With HSE06, we obtain for Ag6SeO6 [R-3] (+2% biaxial strain in the (11-20) plane) a calculated smallest direct gap of 1.307 eV, an energy relative to the unstrained cell of 1.987 meV/atom and a mean in-plane stress, positive in tension of 1.268 GPa.